Relaxed structures from a DFT study of Sn at the coincidence interface of W(001) with TiN(001)

They can include metastable forms and reference structures, such as a clean host or a free molecule. Learned potentials proposed many of the starting structures, and made any amorphous part.

A periodic cell (N36SnTi36W71), relaxed in r2SCAN with the first 26 atoms held:
144
Lattice="6.3378 6.3378 0 -6.3378 6.3378 0 -0.3245 -0.1591 23.2528" pbc="T T T"
N -2.118 2.062 18.87
N -2.119 6.201 18.91
Ti 0.068 2.067 19.05
Ti -2.116 4.141 18.964
Ti 2.026 4.206 18.97
Ti -4.272 6.193 19.004
Ti 0.036 6.19 19.003
Ti 2.041 8.398 19.037
Ti 0.068 10.536 18.996
N -4.201 4.13 19.093
N -0.037 4.132 19.072
Ti 4.22 6.175 19.131
N -6.37 6.317 19.1
N 2.133 6.314 19.102
N -4.193 8.297 19.132
N -0.04 8.288 19.119
Ti -2.117 8.389 19.137
N -2.12 10.441 19.359
W -0.519 0.673 21.23
W -3.765 3.986 21.232
W -0.496 3.985 21.228
W 2.596 7.008 21.234
W -3.68 7.329 21.275
W -0.574 7.338 21.261
W 2.849 3.907 21.353
W -0.785 10.265 21.368
W -0.218 0.975 1.104
W -3.38 4.135 1.094
W -0.233 4.134 1.096
W 2.933 4.139 1.128
W -3.401 7.286 1.114
W -0.211 7.287 1.111
W 2.942 7.315 1.105
W -0.208 10.477 1.131
W -1.806 2.554 2.644
W -1.807 5.712 2.648
W 1.357 2.548 2.665
W -4.973 5.718 2.672
W 1.361 5.719 2.663
W 4.532 5.726 2.688
W -1.806 8.885 2.703
W 1.369 8.888 2.671
W -0.222 0.965 4.243
W -3.39 4.134 4.239
W -0.219 4.135 4.246
W -3.392 7.301 4.25
W -0.22 7.304 4.245
W 2.947 7.305 4.247
W 2.949 4.134 4.251
W -0.222 10.472 4.257
W -1.805 2.547 5.797
W 1.369 2.547 5.808
W -4.982 5.714 5.833
W -1.805 5.722 5.798
W 1.369 5.722 5.807
W 4.533 5.715 5.846
W 1.356 8.892 5.832
W -1.804 8.892 5.851
W -0.219 0.943 7.382
W -3.407 4.134 7.374
W -0.205 4.135 7.373
W 2.97 4.134 7.386
W -3.393 7.3 7.376
W -0.219 7.325 7.382
W 2.945 7.307 7.377
W -0.233 10.471 7.416
W -1.845 2.505 8.899
W 1.429 2.478 8.94
W -1.847 5.763 8.899
W 1.429 5.791 8.939
W -4.994 5.691 9.036
W 1.343 8.917 9.035
W 4.53 5.722 9.063
W -1.809 8.883 9.065
Sn -0.201 4.135 10.277
W -0.276 1.134 10.505
W -3.141 4.133 10.476
W 2.838 4.136 10.51
W -0.277 7.133 10.502
W -3.45 7.164 10.541
W 2.89 7.443 10.541
W -0.224 10.472 10.543
N -0.036 1.975 12.61
N -2.187 4.133 12.587
N 2.136 4.132 12.642
N -0.035 6.29 12.614
Ti -2.103 2.049 12.698
Ti -2.104 6.218 12.702
Ti 2.052 6.193 12.728
N -4.19 6.312 12.68
N 2.148 8.294 12.679
Ti -4.288 8.409 12.727
N -0.02 10.47 12.696
Ti -4.301 4.133 12.783
Ti -6.316 6.19 12.778
Ti 0.024 8.41 12.774
Ti -2.083 10.468 12.798
Ti -0.009 4.135 12.868
N 4.238 6.204 12.859
N -2.1 8.397 12.865
N -2.119 2.027 14.798
Ti -0.011 2.002 14.785
N -4.236 4.134 14.827
Ti -2.149 4.133 14.768
N -0.013 4.133 14.845
N -2.119 6.238 14.802
N 2.102 6.243 14.84
Ti -4.201 6.273 14.81
Ti -0.014 6.265 14.796
Ti 4.195 6.279 14.81
Ti -2.143 8.327 14.816
Ti 2.136 8.332 14.801
N -4.237 8.363 14.845
Ti 2.124 4.132 14.852
N -6.345 6.249 14.858
N -0.007 8.357 14.86
N -2.121 10.471 14.891
Ti -0.014 10.468 14.863
N 0.007 2.021 16.933
Ti -4.223 4.119 16.916
N -2.123 4.133 16.897
Ti -0.024 4.119 16.88
N 2.11 4.133 16.94
N -4.233 6.249 16.923
N -0.003 6.25 16.921
N 2.096 8.359 16.931
Ti -2.109 1.984 16.97
N 4.222 6.226 16.982
Ti -6.373 6.275 16.975
Ti -2.115 6.296 16.959
Ti 2.134 6.274 16.976
Ti -4.2 8.356 16.997
N -2.118 8.377 16.994
Ti -0.044 8.352 16.993
Ti -2.114 10.461 17.034
N -0.009 10.471 16.954
W -2.13 2.386 22.703
W 1.018 2.395 22.748
W -5.287 5.551 22.738
W -2.128 5.563 22.706
W 1.025 5.55 22.731
W 4.202 5.593 22.825
W 1.056 8.734 22.75
W -2.132 8.701 22.888

A periodic cell (N36SnTi36W70), relaxed in r2SCAN with the first 26 atoms held:
143
Lattice="6.3378 6.3378 0 -6.3378 6.3378 0 -0.3245 -0.1591 23.2528" pbc="T T T"
N -2.118 2.062 18.87
N -2.119 6.201 18.91
Ti 0.068 2.067 19.05
Ti -2.116 4.141 18.964
Ti 2.026 4.206 18.97
Ti -4.272 6.193 19.004
Ti 0.036 6.19 19.003
Ti 2.041 8.398 19.037
Ti 0.068 10.536 18.996
N -4.201 4.13 19.093
N -0.037 4.132 19.072
Ti 4.22 6.175 19.131
N -6.37 6.317 19.1
N 2.133 6.314 19.102
N -4.193 8.297 19.132
N -0.04 8.288 19.119
Ti -2.117 8.389 19.137
N -2.12 10.441 19.359
W -0.519 0.673 21.23
W -3.765 3.986 21.232
W -0.496 3.985 21.228
W 2.596 7.008 21.234
W -3.68 7.329 21.275
W -0.574 7.338 21.261
W 2.849 3.907 21.353
W -0.785 10.265 21.368
W -0.228 0.989 1.121
W -3.391 4.149 1.113
W -0.243 4.148 1.108
W 2.922 4.152 1.144
W -3.411 7.3 1.131
W -0.221 7.302 1.13
W 2.932 7.328 1.123
W -0.219 10.492 1.149
W -1.821 2.573 2.668
W 1.342 2.568 2.699
W -4.987 5.739 2.695
W -1.821 5.733 2.676
W 1.346 5.739 2.687
W 4.517 5.746 2.714
W -1.823 8.904 2.726
W 1.354 8.908 2.694
W -0.24 0.99 4.267
W -3.41 4.161 4.273
W -0.239 4.16 4.257
W 2.929 4.159 4.276
W -3.413 7.329 4.276
W -0.24 7.331 4.277
W 2.928 7.332 4.285
W -0.241 10.497 4.287
W -1.828 2.576 5.828
W -1.83 5.755 5.832
W 1.348 5.755 5.84
W 1.354 2.57 5.865
W -5.004 5.743 5.869
W 4.507 5.751 5.879
W -1.824 8.923 5.887
W 1.339 8.919 5.866
W -0.262 0.978 7.405
W -3.422 4.161 7.428
W -0.27 4.209 7.361
W 2.943 4.187 7.413
W -3.397 7.312 7.439
W -0.235 7.351 7.432
W -0.25 10.502 7.438
W 2.908 7.353 7.46
W -1.81 2.602 8.974
W -1.791 5.726 8.961
W 1.33 5.754 9.026
W -5.002 5.759 9.068
W 4.489 5.776 9.079
W -1.868 8.908 9.091
W 1.308 8.964 9.071
Sn 1.259 2.67 9.153
W -0.258 10.53 10.545
W -0.416 1.082 10.596
W -3.055 4.196 10.552
W 2.906 4.298 10.592
W -3.37 7.141 10.591
W -0.293 7.095 10.556
W 2.839 7.505 10.578
N -2.17 4.116 12.533
N -0.025 1.956 12.563
Ti -0.021 4.122 12.632
N 2.148 4.107 12.613
N -0.03 6.273 12.56
Ti -2.084 2.032 12.688
Ti -2.081 6.184 12.706
Ti 2.063 6.16 12.691
N -4.179 6.295 12.685
N 2.165 8.264 12.671
Ti -4.287 8.394 12.733
N -0.004 10.446 12.693
Ti -4.297 4.079 12.791
Ti -6.288 6.154 12.809
N -2.094 8.362 12.836
Ti 0.044 8.401 12.786
Ti -2.054 10.435 12.826
N 4.27 6.176 12.876
Ti -2.126 4.12 14.734
N -0.003 4.119 14.704
N -2.108 2.017 14.793
Ti -0.01 2.003 14.754
N -4.222 4.115 14.821
Ti 2.121 4.13 14.816
N -2.107 6.22 14.802
Ti -0.007 6.236 14.754
N 2.104 6.226 14.828
Ti -4.18 6.257 14.797
Ti 4.202 6.263 14.8
Ti -2.137 8.305 14.807
Ti 2.151 8.304 14.783
N -4.232 8.352 14.831
N -6.331 6.239 14.868
N 0.003 8.337 14.852
N -2.114 10.453 14.898
Ti -0.005 10.453 14.868
N 0.009 2.02 16.916
Ti -4.213 4.113 16.908
N -2.112 4.126 16.88
Ti -0.018 4.114 16.864
N 2.109 4.126 16.922
N -4.228 6.242 16.921
N 0.001 6.237 16.901
N 2.102 8.348 16.924
Ti -2.104 1.979 16.967
N 4.224 6.219 16.983
Ti -6.367 6.273 16.97
Ti -2.109 6.287 16.951
Ti 2.135 6.263 16.977
Ti -0.038 8.339 16.98
Ti -4.199 8.352 16.982
N -2.114 8.369 16.988
Ti -2.118 10.452 17.024
N -0.005 10.462 16.954
W -2.136 2.392 22.714
W -2.134 5.571 22.721
W 1.019 5.56 22.743
W 1.015 2.401 22.762
W -5.293 5.557 22.75
W 4.197 5.597 22.836
W 1.05 8.742 22.76
W -2.136 8.71 22.899

A slab (N36SnTi36W70), relaxed in r2SCAN with the first 26 atoms held:
143
Lattice="6.3378 6.3378 0 -6.3378 6.3378 0 0 0 34.14" pbc="T T F"
N 4.22 8.4 12.74
Ti -2.116 4.141 12.835
Ti 2.026 4.206 12.84
N -2.119 6.201 12.781
Ti 0.068 2.067 12.921
N -0.037 4.132 12.942
Ti -4.272 6.193 12.874
Ti 0.036 6.19 12.873
Ti 2.041 8.398 12.907
Ti 0.068 10.536 12.866
Ti 4.22 6.175 13.001
N 2.133 6.314 12.973
N 6.306 6.317 12.971
N -4.193 8.297 13.003
N -0.04 8.288 12.989
Ti -2.117 8.389 13.007
N 2.137 10.468 12.963
N -2.12 10.441 13.229
W -0.519 0.673 15.1
W -3.765 3.986 15.102
W -0.496 3.985 15.098
W 2.596 7.008 15.104
W -3.68 7.329 15.145
W -0.574 7.338 15.132
W 2.849 3.907 15.223
W -0.785 10.265 15.238
N -0.006 2.019 6.5
N -2.118 4.13 6.495
N 2.115 4.128 6.528
N -4.228 6.247 6.506
N -0.009 6.248 6.504
N 4.22 6.244 6.501
N -2.118 8.356 6.508
N 2.108 8.357 6.502
N -0.013 10.467 6.53
Ti 4.22 8.357 6.644
Ti -0.006 4.13 6.667
Ti -2.119 6.245 6.652
Ti 2.111 6.244 6.678
Ti -4.227 8.355 6.68
Ti -0.009 8.356 6.681
Ti -2.118 10.469 6.691
Ti 2.108 10.469 6.669
Ti -0.009 12.582 6.679
N -2.118 6.246 8.644
N 4.22 8.356 8.639
Ti 0.002 2.018 8.665
Ti -2.118 4.134 8.656
N -0.006 4.129 8.655
Ti 2.105 4.136 8.712
Ti -4.238 6.241 8.677
Ti 0.003 6.241 8.674
N 2.113 6.247 8.68
Ti 4.22 6.242 8.659
N -4.227 8.359 8.685
Ti -2.118 8.358 8.667
N -0.009 8.359 8.684
Ti 2.101 8.357 8.668
N -2.117 10.47 8.699
Ti -0.002 10.473 8.714
N 2.107 10.468 8.659
N -0.01 12.584 8.683
Ti -0.018 4.121 10.746
N 0.006 2.023 10.804
N -2.119 4.133 10.767
N 2.114 4.132 10.808
N -4.233 6.245 10.794
N -0.003 6.246 10.79
N 4.22 6.23 10.835
Ti -2.118 6.288 10.802
Ti 2.136 6.277 10.796
Ti -4.198 8.348 10.82
Ti -0.041 8.347 10.816
Ti 4.224 8.325 10.817
N -2.118 8.374 10.848
N 2.097 8.361 10.803
Ti -2.116 10.46 10.843
N -0.012 10.47 10.82
Ti 2.116 10.46 10.755
Ti -0.034 12.614 10.8
W -2.132 2.384 16.594
W 1.017 2.393 16.636
W 1.023 5.55 16.62
W -5.288 5.552 16.622
W -2.13 5.563 16.599
W 1.053 8.733 16.639
W 4.201 5.589 16.713
W -2.133 8.703 16.778
W -3.709 3.972 18.244
W -0.56 3.972 18.248
W -0.546 0.812 18.255
W 2.604 3.977 18.276
W -3.728 7.124 18.269
W -0.539 7.125 18.259
W 2.613 7.15 18.26
W -0.536 10.315 18.285
W -2.137 2.388 19.811
W 1.025 2.383 19.831
W -2.137 5.547 19.819
W -5.302 5.553 19.828
W 1.032 5.555 19.831
W 4.202 5.562 19.847
W 1.04 8.722 19.832
W -2.134 8.721 19.865
W -0.554 0.799 21.41
W -3.721 3.967 21.409
W -0.553 3.968 21.428
W 2.617 3.968 21.416
W -3.721 7.136 21.439
W -0.55 7.136 21.411
W 2.616 7.138 21.422
W -0.551 10.307 21.426
W -2.136 2.382 22.987
W 1.03 2.382 22.999
W -2.137 5.55 22.997
W 1.025 5.545 23.006
W 4.195 5.549 23.008
W -5.303 5.554 22.994
W -2.145 8.712 23.019
W 1.029 8.714 23.003
W -0.553 0.81 24.56
W -3.709 3.967 24.561
W -0.545 3.975 24.61
W 2.591 3.955 24.553
W -3.708 7.148 24.628
W -0.563 7.108 24.552
W 2.61 7.129 24.596
W -0.554 10.302 24.566
W -2.12 2.399 26.148
W -5.299 5.558 26.13
W 1.024 2.405 26.17
W -2.112 5.545 26.17
W 1.023 5.542 26.229
W 4.161 5.515 26.183
W -2.117 8.739 26.193
W 0.997 8.68 26.179
W 2.613 3.927 27.574
W 5.642 6.996 27.6
W -0.588 7.134 27.574
W 2.797 7.319 27.627
W 2.478 10.16 27.601
W -0.359 10.492 27.616
Sn -3.721 7.136 28.085

A slab (N36SnTi36W71), relaxed in r2SCAN with the first 26 atoms held:
144
Lattice="6.3378 6.3378 0 -6.3378 6.3378 0 0 0 34.14" pbc="T T F"
N 4.22 8.4 12.74
Ti -2.116 4.141 12.835
Ti 2.026 4.206 12.84
N -2.119 6.201 12.781
Ti 0.068 2.067 12.921
N -0.037 4.132 12.942
Ti -4.272 6.193 12.874
Ti 0.036 6.19 12.873
Ti 2.041 8.398 12.907
Ti 0.068 10.536 12.866
Ti 4.22 6.175 13.001
N 2.133 6.314 12.973
N 6.306 6.317 12.971
N -4.193 8.297 13.003
N -0.04 8.288 12.989
Ti -2.117 8.389 13.007
N 2.137 10.468 12.963
N -2.12 10.441 13.229
W -0.519 0.673 15.1
W -3.765 3.986 15.102
W -0.496 3.985 15.098
W 2.596 7.008 15.104
W -3.68 7.329 15.145
W -0.574 7.338 15.132
W 2.849 3.907 15.223
W -0.785 10.265 15.238
N -0.006 2.019 6.5
N -2.119 4.13 6.495
N 2.115 4.129 6.529
N -4.228 6.247 6.506
N -0.008 6.248 6.504
N 4.22 6.244 6.501
N -2.118 8.357 6.508
N 2.109 8.357 6.502
N -0.013 10.467 6.529
Ti 4.22 8.356 6.644
Ti -0.006 4.13 6.667
Ti -2.119 6.245 6.652
Ti 2.111 6.244 6.678
Ti -4.227 8.356 6.68
Ti -0.009 8.356 6.681
Ti -2.117 10.47 6.69
Ti 2.108 10.469 6.669
Ti -0.009 12.583 6.679
N -2.118 6.246 8.644
N 4.22 8.356 8.639
Ti 0.002 2.018 8.665
Ti -2.118 4.134 8.656
N -0.006 4.13 8.655
Ti 2.105 4.136 8.712
Ti -4.238 6.241 8.677
Ti 0.003 6.241 8.675
N 2.113 6.247 8.68
Ti 4.221 6.242 8.659
N -4.227 8.359 8.685
Ti -2.118 8.359 8.667
N -0.009 8.359 8.685
Ti 2.1 8.357 8.668
N -2.117 10.47 8.699
Ti -0.002 10.474 8.713
N 2.107 10.468 8.659
N -0.01 12.584 8.683
Ti -0.018 4.121 10.746
N 0.006 2.024 10.804
N -2.119 4.133 10.767
N 2.114 4.132 10.808
N -4.233 6.245 10.794
N -0.003 6.246 10.791
N 4.22 6.23 10.835
Ti -2.118 6.288 10.802
Ti 2.135 6.277 10.796
Ti -4.198 8.348 10.82
Ti -0.041 8.347 10.816
Ti 4.224 8.325 10.817
N -2.118 8.374 10.847
N 2.097 8.361 10.803
Ti -2.115 10.46 10.844
N -0.012 10.47 10.819
Ti 2.115 10.46 10.755
Ti -0.033 12.614 10.8
W -2.131 2.384 16.592
W 1.019 2.394 16.636
W -5.288 5.551 16.622
W -2.13 5.563 16.599
W 1.023 5.55 16.618
W 1.055 8.734 16.636
W 4.202 5.59 16.711
W -2.131 8.704 16.777
W -3.707 3.975 18.246
W -0.559 3.973 18.247
W -0.544 0.814 18.256
W 2.606 3.978 18.276
W -3.726 7.126 18.263
W -0.538 7.127 18.26
W 2.616 7.153 18.258
W -0.535 10.317 18.283
W -2.133 2.392 19.809
W 1.028 2.387 19.831
W -5.299 5.557 19.828
W -2.133 5.55 19.819
W 1.034 5.558 19.83
W 4.206 5.565 19.845
W 1.042 8.726 19.829
W -2.132 8.725 19.864
W -0.549 0.804 21.416
W -3.717 3.971 21.415
W -0.549 3.972 21.426
W 2.619 3.972 21.417
W -3.718 7.14 21.414
W -0.547 7.139 21.412
W 2.621 7.144 21.422
W -0.548 10.311 21.425
W -2.131 2.388 22.994
W 1.032 2.39 23.007
W -5.302 5.556 23.001
W -2.13 5.552 23.005
W 1.031 5.551 23.006
W 4.201 5.554 23.008
W -2.134 8.723 23.02
W 1.034 8.721 23.002
W -3.705 7.152 24.549
W -0.555 0.805 24.577
W -3.715 3.965 24.576
W -0.54 3.979 24.614
W 2.611 3.958 24.555
W -0.562 7.13 24.555
W 2.62 7.14 24.575
W -0.554 10.303 24.583
W -2.122 2.398 26.156
W 1.067 2.37 26.203
W 4.178 5.515 26.18
W -5.279 5.579 26.158
W -2.148 5.586 26.201
W 1.057 5.576 26.185
W -2.139 8.72 26.249
W 0.996 8.698 26.176
W 2.571 3.97 27.588
W -3.722 7.128 27.58
W -0.551 7.097 27.587
W 2.795 7.318 27.641
W 5.625 6.944 27.652
W 2.423 10.148 27.652
W -0.352 10.499 27.661
Sn -0.547 3.973 28.088

A slab (N36SnTi36W70), relaxed in r2SCAN with the first 26 atoms held:
143
Lattice="6.3378 6.3378 0 -6.3378 6.3378 0 0 0 34.14" pbc="T T F"
N 4.22 8.4 12.74
Ti -2.116 4.141 12.835
Ti 2.026 4.206 12.84
N -2.119 6.201 12.781
Ti 0.068 2.067 12.921
N -0.037 4.132 12.942
Ti -4.272 6.193 12.874
Ti 0.036 6.19 12.873
Ti 2.041 8.398 12.907
Ti 0.068 10.536 12.866
Ti 4.22 6.175 13.001
N 2.133 6.314 12.973
N 6.306 6.317 12.971
N -4.193 8.297 13.003
N -0.04 8.288 12.989
Ti -2.117 8.389 13.007
N 2.137 10.468 12.963
N -2.12 10.441 13.229
W -0.519 0.673 15.1
W -3.765 3.986 15.102
W -0.496 3.985 15.098
W 2.596 7.008 15.104
W -3.68 7.329 15.145
W -0.574 7.338 15.132
W 2.849 3.907 15.223
W -0.785 10.265 15.238
N -0.006 2.018 6.5
N -2.118 4.129 6.495
N 2.116 4.128 6.529
N -4.227 6.247 6.506
N -0.008 6.248 6.505
N 4.221 6.244 6.501
N -2.117 8.356 6.508
N 2.11 8.356 6.502
N -0.012 10.466 6.53
Ti 4.22 8.356 6.645
Ti -0.005 4.129 6.667
Ti -2.118 6.244 6.653
Ti 2.111 6.243 6.678
Ti -4.226 8.355 6.68
Ti -0.008 8.356 6.681
Ti -2.116 10.469 6.691
Ti 2.109 10.467 6.669
Ti -0.008 12.582 6.68
N -2.118 6.245 8.644
N 4.221 8.355 8.639
Ti 0.003 2.017 8.666
Ti -2.118 4.133 8.657
N -0.006 4.129 8.655
Ti 2.105 4.136 8.713
Ti -4.238 6.24 8.677
Ti 0.004 6.24 8.675
N 2.113 6.247 8.68
Ti 4.221 6.241 8.659
N -4.226 8.358 8.685
Ti -2.117 8.357 8.668
N -0.009 8.359 8.684
Ti 2.101 8.356 8.669
N -2.117 10.469 8.699
Ti -0.001 10.473 8.714
N 2.108 10.467 8.658
N -0.009 12.584 8.683
Ti -0.018 4.12 10.747
N 0.007 2.023 10.804
N -2.119 4.132 10.767
N 2.115 4.132 10.808
N -4.233 6.245 10.794
N -0.003 6.245 10.791
N 4.22 6.23 10.835
Ti -2.118 6.288 10.802
Ti 2.136 6.276 10.795
Ti -4.197 8.347 10.82
Ti -0.041 8.346 10.816
Ti 4.224 8.325 10.817
N -2.118 8.373 10.847
N 2.097 8.361 10.803
Ti -2.115 10.46 10.843
N -0.012 10.47 10.82
Ti 2.116 10.46 10.755
Ti -0.033 12.614 10.8
W -2.132 2.387 16.592
W 1.019 2.396 16.636
W -5.287 5.553 16.623
W -2.129 5.565 16.597
W 1.024 5.553 16.617
W 1.054 8.736 16.636
W 4.202 5.592 16.71
W -2.131 8.706 16.777
W -3.708 3.977 18.246
W -0.56 3.976 18.244
W -0.545 0.818 18.253
W 2.605 3.981 18.276
W -3.729 7.13 18.262
W -0.539 7.13 18.264
W 2.615 7.156 18.257
W -0.536 10.32 18.28
W -2.134 2.396 19.809
W 1.027 2.391 19.831
W -5.302 5.562 19.826
W -2.135 5.555 19.815
W 1.032 5.563 19.826
W 4.204 5.569 19.844
W 1.041 8.731 19.828
W -2.134 8.729 19.863
W -0.552 0.811 21.407
W -3.72 3.978 21.412
W -0.553 3.98 21.418
W 2.616 3.978 21.417
W -3.721 7.146 21.416
W -0.55 7.143 21.429
W 2.617 7.148 21.419
W -0.55 10.315 21.416
W -2.133 2.398 22.989
W 1.028 2.4 23.003
W -5.302 5.565 22.994
W -2.129 5.565 22.994
W 1.025 5.563 22.999
W 4.198 5.563 23.003
W -2.132 8.724 23.018
W 1.029 8.724 22.998
W 2.599 3.968 24.546
W -0.553 0.821 24.565
W -3.714 3.98 24.555
W -0.548 3.984 24.612
W -0.562 7.127 24.619
W 2.613 7.144 24.582
W -3.713 7.16 24.568
W -0.55 10.318 24.556
W 1.029 8.742 26.141
W -2.112 2.395 26.154
W 1.039 2.391 26.22
W -2.183 5.535 26.172
W 1.071 5.52 26.187
W 4.186 5.534 26.17
W -5.291 5.599 26.153
W -2.178 8.767 26.193
W 2.607 3.984 27.557
W 5.643 6.984 27.618
W -3.717 7.147 27.574
W 2.783 7.277 27.616
W 2.474 10.197 27.589
W -0.374 10.48 27.608
Sn -0.549 7.136 27.981

A slab (N36SnTi36W70), relaxed in r2SCAN with the first 26 atoms held:
143
Lattice="6.3378 6.3378 0 -6.3378 6.3378 0 0 0 34.14" pbc="T T F"
N 4.22 8.4 12.74
Ti -2.116 4.141 12.835
Ti 2.026 4.206 12.84
N -2.119 6.201 12.781
Ti 0.068 2.067 12.921
N -0.037 4.132 12.942
Ti -4.272 6.193 12.874
Ti 0.036 6.19 12.873
Ti 2.041 8.398 12.907
Ti 0.068 10.536 12.866
Ti 4.22 6.175 13.001
N 2.133 6.314 12.973
N 6.306 6.317 12.971
N -4.193 8.297 13.003
N -0.04 8.288 12.989
Ti -2.117 8.389 13.007
N 2.137 10.468 12.963
N -2.12 10.441 13.229
W -0.519 0.673 15.1
W -3.765 3.986 15.102
W -0.496 3.985 15.098
W 2.596 7.008 15.104
W -3.68 7.329 15.145
W -0.574 7.338 15.132
W 2.849 3.907 15.223
W -0.785 10.265 15.238
N -0.006 2.019 6.5
N -2.118 4.13 6.495
N 2.115 4.128 6.528
N -4.228 6.247 6.506
N -0.009 6.248 6.504
N 4.22 6.244 6.501
N -2.118 8.356 6.508
N 2.108 8.357 6.502
N -0.013 10.467 6.53
Ti 4.22 8.357 6.644
Ti -0.006 4.13 6.667
Ti -2.119 6.245 6.652
Ti 2.112 6.244 6.678
Ti -4.227 8.355 6.68
Ti -0.009 8.356 6.681
Ti -2.118 10.469 6.691
Ti 2.108 10.469 6.669
Ti -0.009 12.583 6.679
N -2.118 6.246 8.645
N 4.22 8.356 8.639
Ti 0.002 2.017 8.665
Ti -2.119 4.134 8.656
N -0.006 4.129 8.655
Ti 2.105 4.137 8.712
Ti -4.238 6.241 8.677
Ti 0.003 6.241 8.674
N 2.112 6.247 8.68
Ti 4.22 6.242 8.66
N -4.227 8.359 8.685
Ti -2.119 8.358 8.667
N -0.009 8.359 8.684
Ti 2.101 8.357 8.668
N -2.117 10.47 8.699
Ti -0.002 10.474 8.714
N 2.107 10.468 8.659
N -0.01 12.584 8.683
Ti -0.018 4.121 10.746
N 0.007 2.023 10.804
N -2.119 4.133 10.767
N 2.114 4.132 10.808
N -4.233 6.245 10.793
N -0.003 6.246 10.79
N 4.22 6.23 10.835
Ti -2.118 6.288 10.802
Ti 2.136 6.277 10.795
Ti -4.198 8.348 10.819
Ti -0.041 8.346 10.816
Ti 4.224 8.325 10.817
N -2.118 8.374 10.847
N 2.097 8.361 10.803
Ti -2.116 10.46 10.843
N -0.012 10.47 10.82
Ti 2.116 10.46 10.755
Ti -0.034 12.614 10.8
W -2.13 2.385 16.594
W 1.019 2.396 16.637
W -5.287 5.554 16.625
W -2.129 5.564 16.598
W 1.025 5.553 16.619
W 1.056 8.735 16.635
W 4.202 5.592 16.713
W -2.13 8.706 16.778
W -3.706 3.978 18.244
W -0.557 3.977 18.249
W -0.541 0.818 18.252
W 2.607 3.981 18.275
W -3.725 7.13 18.268
W -0.536 7.131 18.262
W 2.618 7.156 18.261
W -0.533 10.32 18.284
W -2.132 2.398 19.813
W 1.033 2.391 19.833
W -5.296 5.563 19.832
W -2.132 5.557 19.815
W 1.034 5.563 19.829
W 4.208 5.569 19.85
W 1.043 8.732 19.828
W -2.131 8.728 19.863
W -0.546 0.81 21.408
W -3.716 3.98 21.409
W -0.547 3.977 21.428
W 2.623 3.979 21.417
W -3.717 7.146 21.425
W -0.547 7.147 21.413
W 2.623 7.149 21.437
W -0.546 10.316 21.424
W -2.13 2.395 22.997
W 1.032 2.4 23.008
W -5.302 5.568 23.005
W -2.13 5.562 22.987
W 1.037 5.562 22.998
W 4.199 5.57 23.014
W -2.135 8.733 23.015
W 1.042 8.729 22.994
W -0.556 0.836 24.552
W -3.703 3.976 24.561
W -0.539 3.97 24.612
W 2.597 3.99 24.554
W -0.544 7.135 24.561
W 2.637 7.134 24.63
W -3.72 7.152 24.595
W -0.547 10.318 24.565
W 1.046 8.725 26.131
W -2.105 2.399 26.171
W 1.03 2.402 26.23
W -2.112 5.545 26.15
W 1.032 5.54 26.171
W 4.231 5.541 26.192
W -5.334 5.602 26.18
W -2.17 8.767 26.184
W -0.583 0.811 27.575
W 2.619 4.018 27.574
W -3.853 4.124 27.601
W -3.534 6.964 27.628
W -0.69 7.288 27.601
W -0.35 10.128 27.619
Sn 2.627 7.143 28.084
